Compound & Case & Method & Remark & ΔBE(Zn 2p3/2) vs. the substrate peak [eV] \\
\hline
(0001)-oriented wurtzite-phase ZnO, surface-hydroxylated to 5.6 bridging OH groups/nm² & surface Zn atom (bonded to 4 O; 1.2 Å below the adsorbate-free surface's top heavy atom) beside intact adsorbed iPrOH, θ = 0.92 nm⁻² & HSE06 ΔSCF on r²SCAN+rVV10 geometries & the slab has an unscreened polarization field; the slab's own field lowers the top's lines by roughly 0.2 eV against the substrate's; at best metastable, as a reacted form is lower; a bond of the surface opens & 0.21 \\